alpha-quartz GeO₂ (P3₁21), Pd interstitial migration, path: the lowest for long-range travel along one line, charge 0 by r2SCAN meta-GGA (remark: a rival form or path lies close; not checked against measurements) => migration barrier at a hydrostatic volume change of -1.5% 0.443 eV, migration barrier at a hydrostatic volume change of +1.5% 0.433 eV, migration barrier at -2% biaxial strain in the (001) plane 0.467 eV, migration barrier at +2% biaxial strain in the (001) plane 0.411 eV, migration barrier at -1% strain under uniaxial stress along [100] in the most favourable orientation 0.431 eV, migration barrier at +1% strain under uniaxial stress along [100] in the most favourable orientation 0.405 eV
Ni, vacancy-assisted diffusion of substitutional Mg on Ni sites, path: the lowest for long-range travel by RPBE (remark: this method missed its lab check) => migration barrier at a hydrostatic volume change of -1.5% 1.155 eV, migration barrier at a hydrostatic volume change of +1.5% 1.094 eV, migration barrier at -2% biaxial strain in the (111) plane in the most favourable orientation 1.176 eV, migration barrier at +2% biaxial strain in the (111) plane in the most favourable orientation 1.082 eV, migration barrier at -1% strain under uniaxial stress along [100] in the most favourable orientation 1.087 eV, migration barrier at +1% strain under uniaxial stress along [100] in the most favourable orientation 1.070 eV
c-BAs, N interstitial migration, path: the lowest for long-range travel, charge +1 by r2SCAN meta-GGA (remark: not checked against measurements) => migration barrier at a hydrostatic volume change of -1.5% 1.467 eV, migration barrier at a hydrostatic volume change of +1.5% 1.499 eV, migration barrier at -2% biaxial strain in the (001) plane in the most favourable orientation 1.591 eV, migration barrier at +2% biaxial strain in the (001) plane in the most favourable orientation 1.555 eV, migration barrier at -1% strain under uniaxial stress along [110] in the most favourable orientation 1.537 eV, migration barrier at +1% strain under uniaxial stress along [110] in the most favourable orientation 1.448 eV